DFT results

With r2SCAN+D3(BJ), we obtain for MgAsSe$_{3}$ (R-3, no. 148) a highest zone-center phonon frequency of the computed cell of 308.9 cm⁻¹.
With SevenNet-l3i5 (machine-learned potential), we obtain for ordered MnAs$_{3.5}$P$_{0.5}$ (P1, no. 1) a highest zone-center phonon frequency of the computed cell of 383.4 cm⁻¹.
With HSE06, we obtain for Ag2ZnSiTe4 (I-42m) a highest zone-center phonon frequency of the computed cell of 356.8 cm⁻¹.
With PBEsol, we obtain for SnHfO$_{4}$ (Pnc2, no. 30) a highest zone-center phonon frequency of the computed cell of 745.7 cm⁻¹ and an excess enthalpy over a mechanical mixture of Pbcn SnO$_{2}$ and Pbcn HfO$_{2}$ of 13.73 meV/atom.
Calculations on PbMnF$_{6}$ (P-1, no. 2) (using the MnSnF$_{6}$ cell parameters) with HSE06 yield a highest zone-center phonon frequency of the computed cell of 617.9 cm⁻¹ and a highest spin magnetic moment among all atomic sites of 2.664 Bohr magnetons.
With PBEsol, we obtain for ordered Cs$_{0.5}$K$_{1.5}$S$_{0.5}$Se$_{0.5}$ (R3m, no. 160) a highest zone-center phonon frequency of the computed cell of 186.1 cm⁻¹ and an excess enthalpy over a mechanical mixture of R-3m Cs$_{4}$SSe and R-3m K$_{4}$SSe of 17.54 meV/atom.
With rVV10, we obtain for As$_{2}$SeSCl$_{2}$ (Pm, no. 6) a highest zone-center phonon frequency of the computed cell of 298.5 cm⁻¹.
Calculations on SnAgAuBaGe (C2, no. 5) with PET-OMat-S (machine-learned potential) yield a highest zone-center phonon frequency of the computed cell of 164.2 cm⁻¹.
With PET-OMat-S (machine-learned potential), we obtain for ZnNiCoTi (F222, no. 22) a highest zone-center phonon frequency of the computed cell of 291.2 cm⁻¹.
Calculations on ordered MgTe$_{0.5}$Se$_{0.5}$ (Pmc2$_{1}$, no. 26) with r²SCAN yield a highest zone-center phonon frequency of the computed cell of 298.2 cm⁻¹ and an excess enthalpy over a mechanical mixture of P63mc MgTe and P63mc MgSe of 13.47 meV/atom.
Calculations on In2Al2P3As (Cmm2) with r²SCAN yield a highest zone-center phonon frequency of the computed cell of 405.8 cm⁻¹.
With r²SCAN, we obtain for Al$_{4}$Pt$_{5}$AgLa$_{2}$ (Cmmm, no. 65) a highest zone-center phonon frequency of the computed cell of 390.4 cm⁻¹ and an excess enthalpy over a mechanical mixture of P6/mmm LaAg$_{3}$Al$_{2}$ and P6/mmm LaPt$_{3}$Al$_{2}$ of 10.72 meV/atom.
Calculations on ordered Ge$_{0.25}$Sn$_{0.125}$Si$_{0.625}$ (Cm, no. 8) with MACE-MPA-0 (machine-learned potential) yield a highest zone-center phonon frequency of the computed cell of 384.5 cm⁻¹ and an excess enthalpy over a mechanical mixture of Cmme GeSi$_{3}$ and Cmme GeSn$_{3}$ of 57.47 meV/atom.
Calculations on HfPbO4 (I41md) with PET-MAD-S 1.6 (machine-learned potential) yield a highest zone-center phonon frequency of the computed cell of 758.1 cm⁻¹.
With r²SCAN, we obtain for silver aluminium sulfide (P-4m2, no. 115) a highest zone-center phonon frequency of the computed cell of 468.5 cm⁻¹.
Calculations on Ni6Au3Zn2Cu (C2/m) with r²SCAN (remark: doubtful) yield a highest zone-center phonon frequency of the computed cell of 244.6 cm⁻¹ and an excess enthalpy over a mechanical mixture of P4/mmm Ni$_{2}$AuZn and P4/mmm Ni$_{2}$AuCu of 6.976 meV/atom.